{"formula": "Ba2SrSTeSe", "sg": "Pm", "xc": "DFT-r2SCAN", "mean nearest-neighbour (NN) distance of barium for a coordination number of 6 [angstrom]": 3.312, "mean nearest-neighbour (NN) distance of strontium for a coordination number of 6 [angstrom]": 3.279}
{"formula": "SrBaSI₂", "sg": "P1, no. 1", "xc": "HSE06+D3", "mean nearest-neighbour (NN) distance of barium for a coordination number of 6 [angstrom]": 3.305}